At the LAK on r2SCAN geometries level, an H atom (neighbours Ga at 1.64 Å (which has 3 O), Zn at 1.77 Å (3 O); nearest O at 2.69 and 2.74 Å) at an O vacancy holding two H (charge +2; as one H on metal and a hydroxyl; the missing O was bonded to 2 Ga and 1 Zn; nearest metals Ga at 1.8 Å, Zn at 1.9 Å, Ga at 2.4 Å, In at 2.8 Å and Zn at 3.6 Å) in a-InGaZnO4 cooled at a rate of 270 × 10¹² K/s (remark: such values missed their lab check, which had only other elements; a learned potential made the glass; includes a lasting rearrangement of the glass) shows a nuclear quadrupole coupling constant C_Q of ²H of 0.074 MHz and an electric field gradient asymmetry parameter of 0.32. According to harmonic transition-state theory on optB88-vdW//rev-vdW-DF2, the surface reaction CH3C(CH)O(ads) + O(ads) → CH3C(C)O(ads) + OH(ads) on Cu(111) (remark: the same calculation in rev-vdW-DF2 missed its lab check on barriers) has a log10 of the forward rate coefficient in s⁻¹ per surface site at 200 °C, for unit coverages of the reactants of 0.8, a log10 of the forward rate coefficient in s⁻¹ per surface site at 300 °C, for unit coverages of the reactants of 3.0, a log10 of the forward rate coefficient in s⁻¹ per surface site at 400 °C, for unit coverages of the reactants of 4.5 and a common logarithm of the rate constant of the back reaction in s⁻¹ per site, at 300 °C and unit coverages of 4.9. At the ωB97M(2)//PBE0-D3(BJ) level, the gas-phase reaction TeH(iPr) → Te + C3H8 (remark: not checked against measurements; spin-orbit coupling is treated only roughly) shows a reaction enthalpy at 298 K of 75.7 kJ mol⁻¹. According to HSE06 ΔSCF on r2SCAN+rVV10 geometries, an O atom (in C8H11O2Si; bonded to C and Si; accepting an H bond from O) of the adsorbed product of the step O-H* + SiPh(OMe)3 → O-SiPh(OMe)2* + MeOH on non-crystalline SiO2 carrying 4.1 OH per nm² of surface (surface coverage 0.69 nm⁻²) (remark: its lab check passed, but had no case like this; one small patch, and a learned potential made the glass; the surface is metastable, as it has a lower form; the product may have lower forms) has a BE(O 1s) relative to E_vac of the surface prior to adsorption (single-line experimental calibration) of 538.38 eV and an O 1s relative binding energy (substrate line set to zero) of 0.21 eV. According to PBEsol ΔSCF on r2SCAN+rVV10 geometries, a surface Si atom (bonded to H and 2 Si, and to O of the adsorbate; 0.1 Å above the adsorbate-free surface's top heavy atom) beside reacted SO2 (inserted into a surface Si-Si bond) on H-terminated Si(100)-(2×1) (one H per dimer atom) (surface coverage 0.85 nm⁻²) (remark: its lab check passed, but had no case like this; other products may be lower) has a BE(Si 2p3/2) relative to E_vac of the surface prior to adsorption (single-line experimental calibration) of 105.04 eV and a Si 2p3/2 relative binding energy (substrate line set to zero) of 1.05 eV. According to GGA-PBEsol, the (-221)-oriented twin boundary within monoclinic HfO2 (remark: not checked against measurements; may depend on the cell's size) has a GB energy of 1.201 J m-2. According to GGA-PBEsol, tetragonal (P42/nmc) Hf0.5Zr0.5O2 with Ga on 6.25% of the cation sites and F on 3.12% of the anion sites (stress-free, one quasi-random Hf15Zr15Ga2O62F2 cell) (remark: not checked against measurements; the tetragonal cell is distorted, and is tetragonal only on average; the cell is held, and may deform if free; the atoms moved further after the cell was relaxed, which leaves some stress) has an ε_∞ (mean) of 5.21. At the PBE0-D3(BJ) on r2SCAN+rVV10 geometries level, the reaction Si-CH3 + HF → Si-F + CH4 of one molecule with one Si-CH3 bond in organosilicate glass (SiCOH) with two methyl groups to three Si (modelled as Si27C18O45H54) (at one 1.84 Å bond picked as typical, with the attacked Si bonded to 3 O and 1 C, and the leaving C to 3 H and 1 Si at angles of 110°, 111° and 111° to the bond) (remark: not checked against measurements; the glass is a bond-switching model) shows a pre-reaction complex (PRC) formation energy from the free gas molecule and the empty glass host of -0.39 eV. At the r2SCAN+rVV10+SOC level, titanium adatom on a single layer of GaS in vacuum, with no substrate (remark: such values missed their lab check) shows an E(+2/+1) - E_VBM of 0.21 eV, an E_CBM - E(+2/+1) of 2.59 eV, a (+2/+1) transition level referenced to vacuum of -6.28 eV, an E(+1/0) - E_VBM of 1.00 eV, an E_CBM - E(+1/0) of 1.81 eV and a (+1/0) transition level referenced to vacuum of -5.49 eV. At the r2SCAN+rVV10 level, the reaction [C4H9O3P]H* + MoO2Cl2 → [C4H9O3P]MoO2Cl* + HCl at a full inhibitor layer of butylphosphonic acid (bound by BuPO3H2 + OH* → PC4H10O3* + H2O; 3.4 per nm²), less one molecule per cell, on a-MoO3 with 4.1 OH/nm² (Mo native oxide model) (lateral cell area: 1.46 nm²) (remark: not checked against measurements; a structure isn't fully relaxed; one patch of a glass that a learned potential made; the reference layer relaxed to a lower form) shows a reaction energy between isolated reactants and isolated products of -0.17 eV. At the r2SCAN with semicore states level, an O atom (bonded to 4 In at 2.09 to 2.25 Å) in amorphous In-Zn-O with In:Zn = 1:1 (no defects, quench #4) (remark: such values missed their lab check; a learned potential made the glass; the sign means little, as η is near 1) shows a ¹⁷O quadrupolar coupling constant C_Q of 1.94 MHz. At the LAK on r2SCAN geometries level, a Zn atom (bonded to 4 O; 3.30 Å from the defect) at an O vacancy holding one H (charge -1; as H on metal; the missing O was bonded to 1 Ga and 3 Zn; nearest metals Ga at 1.8 Å, Zn at 1.9 Å, Zn at 2.2 Å, Zn at 2.6 Å and Zn at 3.3 Å) in In-Ga-Zn oxide (amorphous, 1:3:6 metal atomic ratio) (remark: such values missed their lab check; a learned potential made the glass; metals trap two of the electrons, and in HSE06 such forms are almost never as stable as charge +1) shows a ⁶⁷Zn quadrupolar coupling constant C_Q of 15.4 MHz. At the optB88-vdW//rev-vdW-DF2 level, ligand loss from Mo(CH3C(CH2)(CH3)N)((CH3)3CN)* to give Mo((CH3)3CN)* and CH3C(CH2)(CH3)N* on Mo(321) (remark: this method puts whole depositions too far uphill) shows a reaction energy with each species adsorbed separately of 0.30 eV. According to ωB97M-V//ωB97X-D3(BJ), the gas-phase dissociation InF(OH)2⁻ → InF(OH)⁻ + OH (remark: not checked against measurements) has a dissociation energy at 0 K of 2.31 eV. According to r2SCAN+rVV10//rev-vdW-DF2, SiCl3F* on Co/Si-terminated CoSi(100) (remark: the same calculation in rev-vdW-DF2 missed its lab check on binding energies; the slab's lower magnetic state isn't used) has a harmonic free energy of adsorption at 10 Pa and 200 °C of 0.54 eV, a harmonic free energy of adsorption at 10 Pa and 300 °C of 0.79 eV and a harmonic free energy of adsorption at 10 Pa and 400 °C of 1.03 eV. At the r2SCAN meta-GGA level, the (40-43) twin boundary in WC-type WC (remark: not checked against measurements) shows a work of separation relative to the crystal's relaxed free surfaces of 4.35 J m-2 and a bulk W_sep on the GB planes of 8.02 J m-2. According to r2SCAN+rVV10, vacancy-compensated Er-doped Pca2₁ HfO2, Er on 6.25% of cation sites and vacancies on 1.56% of O sites ((111) thin film under +2% biaxial strain, one quasirandom Hf30Er2O63 supercell) has a crystal density of 10.157 g/cm3 and an effective infrared-active mode frequency of 278 cm⁻¹. According to r2SCAN ΔSCF on HSE06 geometries, a Si atom (bonded to 2 N at 1.65 to 1.77 Å and 2 Si at 2.38 to 2.40 Å; 1.6 Å from the defect's centre; 1.0 Å into the Si from the interface) at an N dangling bond (backed by two Si) (charge -1; 0.3 Å into the amorphous Si3N4 from the interface) in a stack of Si3N4 on Si(001) (remark: atoms' shifts narrowly missed their lab check; one small model of the interface; the frozen core made Si's shifts 12% too large in test molecules) has a Si 2p core-level shift relative to the same atom in the defect-free structure of -1.00 eV. According to PBE0-D3(BJ)/SMD//B3LYP-D4, the aqueous cleavage of the Si-O bond of Si(OH)2F-OSiH3 (a cluster model of SiO2) by HO2⁻ (keeping its O-O bond) (3 further explicit waters, etchant at 1 mol/L, associative path) (remark: this method missed its lab check) has an activation free energy at 25 °C (largest rise from the reactants or any earlier minimum) of 67.7 kJ mol⁻¹ and a log10 of the pseudo-first-order Eyring rate constant per bond in s⁻¹ at 25 °C and 1 mol/L etchant of 0.9. At the r2SCAN+rVV10 level, the removal of one surface atom as Ni(g) on initially clean NiAl(110) after adsorption of 1.1 N atoms per nm² (lateral cell area of 0.92 nm²) (remark: not checked against measurements; an upper bound) shows an E_rem, lowest value among the sites found, any ligands sourced from the surface of 5.58 eV. At the r2SCAN meta-GGA level, vacancy-compensated Y-doped ZrO2 (monoclinic, P21/c) with 6.25% Y on cation sites and 1.56% vacancies on O sites (+2% biaxial strain relative to the polar phase's (111) plane, lowest-energy orientation for this phase, one Zr30Y2O63 SQS cell) (remark: not checked against measurements) shows a shortest edge length of the pseudo-cubic unit cell of 5.018 angstrom, an intermediate axis length of the pseudocubic unit cell of 5.173 angstrom and a maximum pseudocubic lattice parameter of 5.355 angstrom. According to r2SCAN+rVV10, the band of the C-H stretch of CH2 bonded to C and N (the highest in wavenumber of 3 such; one mode per cell) at the reacting site after the step N-H* + Hf(NEtMe)4 → N-Hf(NEtMe)3* + HNEtMe on AlN(10-10) with all Al on-top sites singly occupied by NH2 and all N on-top sites by H (lateral cell size 0.9 nm²) (remark: not checked against measurements; noisy force constants; the product may have lower forms) has a surface-normal component of the infrared intensity per cell of 15 km/mol. At the transition-state theory on CCSD(T)//PBE0-D3(BJ) level, the gas-phase reaction Sn(OEt)2 → SnH(OEt) + MeCHO (remark: not checked against measurements; the saddle lies below the separated products) shows a common logarithm of the unimolecular rate coefficient in the high-pressure limit (s⁻¹), 200 °C of -1.4, a common logarithm of the unimolecular rate coefficient in the high-pressure limit (s⁻¹), 300 °C of 1.2 and a common logarithm of the unimolecular rate coefficient in the high-pressure limit (s⁻¹), 400 °C of 3.1. At the PBE0-D3(BJ) on r2SCAN+rVV10 geometries level, the reaction Ta-O + NH3 → Ta-NH2 + H-O of one molecule with one Ta-O bond in vitreous Ta2O5 (lowest value found among bonds of this type) (remark: barely checked against measurements; a learned potential made the glass; probably about 0.2 eV too low, to judge by coupled cluster on molecules; the search is unsure in glasses with a metal; the attacked bond doesn't fully break; includes a lasting rearrangement of the glass; a higher saddle may lie on the way) shows a barrier height ΔE‡ relative to the infinitely separated molecule and glass of -0.02 eV. At the r2SCAN-D4//ωB97X-D3(BJ) level, the electron-induced ionization and fragmentation of an isolated NSi2H6 molecule into a rearranged SiH3N⁺ ion and a neutral SiH3 fragment (2 outgoing electrons) (parent molecule: disilylaminyl radical) (remark: not checked against measurements) shows a thermodynamic threshold energy at 0 K of 10.96 eV. At the optB88-vdW on rev-vdW-DF2 geometries level, an ordered monolayer of the thiol C7H8S (R-SH → RS* + ½ H2, R = benzyl) on bare Ru(0001) (3.17 molecules per nm², 1 per cell) (remark: this kind of calculation missed its lab check; such changes were mostly too negative; noisy by about 0.05 eV) shows a change in work function after coating (Δφ) of -1.77 eV. According to HSE06 hybrid DFT, H_i-C_N in sinoite (disilicon dinitride oxide) (charge -1, spin 1/2, about C1 symmetry, nucleus: N with 3 Si at 1.68 to 1.74 Å, 2.27 Å from the atom with the most spin) (remark: this charge is never the stable one) has a smallest-magnitude principal value of the ¹⁴N hyperfine tensor of 6.05 MHz, a ¹⁴N principal hyperfine coupling constant (middle by magnitude) of 6.29 MHz, a ¹⁴N HFC tensor principal value of greatest magnitude of 11.1 MHz and a part of the ¹⁴N hyperfine constant a_iso due to core-electron spin polarization of -1.34 MHz. At the HSE06 hybrid DFT level, V_O + 2H near the interface of a-Al2O3 on bixbyite In2O3(001) (depth in a-Al2O3 = 0.1 Å, relative to interface 1) (remark: one site in one model; the passivant doesn't stay bonded at the defect; this method missed its lab check) shows an isotropic In-115 hyperfine coupling constant of the atom with the largest spin density, charge state +3 of 5159.4 MHz. At the GGA-PBEsol level, TiO2 (rutile) ((100) film strained 25% of the way to the lattice of MoO2, space group C2, the ideal rutile cell's axes, single domain at 0 K and fixed strain) (remark: the same calculation in r2SCAN+rVV10 missed its lab check; its symmetry isn't settled; undoped rutile TiO2 comes out much too soft) shows a Tr(ε_static)/3 of 311, an out-of-plane static κ of 213, an a-axis static dielectric constant of 213, a static dielectric tensor component ε_bb of 270 and a static relative permittivity along the c axis of 449. According to B3LYP-D4/C-PCM with no outer waters, [Zr(C2H3O2)(OH)(H2O)6]²⁺ in aqueous solution (dodecahedral, singlet, ligand bound by 1 carboxyl O; ligand, in any protonation state: acetate) has a highest harmonic vibrational frequency of 3821 cm⁻¹. According to LAK on r2SCAN geometries, an O atom (bonded to 2 In, 1 Ga and 1 Zn; 2.51 Å from the defect) at interstitial H (charge +1; as a hydroxyl; nearest metals In at 2.6 Å, Ga at 2.6 Å, In at 2.8 Å, In at 3.1 Å and In at 3.1 Å) in amorphous In-Ga-Zn oxide (In:Ga:Zn = 3:2:1) (remark: such values missed their lab check; a learned potential made the glass; includes a lasting rearrangement of the glass) has a ¹⁷O quadrupolar coupling constant C_Q of 4.47 MHz. According to LC-ωPBE-D3(BJ)/SMD//B3LYP-D4 with no outer waters and a literature proton hydration energy, the ionization equilibrium [AlCl2(H2O)4]⁺ ⇌ H⁺ + [AlCl2(OH)(H2O)3] in aqueous media (remark: the same calculation in ωB97M-V/SMD missed its lab check; the method's mean absolute error on like measurements is 4.1 log units; a structure keeps a stray imaginary mode) has a dissociation constant (pKa, 25 °C) of 4.1.